PET-OMat-S (machine-learned potential) gives Al3As2In4Sb5 (R3m, No. 160) (remark: without LO-TO splitting) a maximum zone-center phonon frequency (no LO-TO splitting) of 335 cm-1.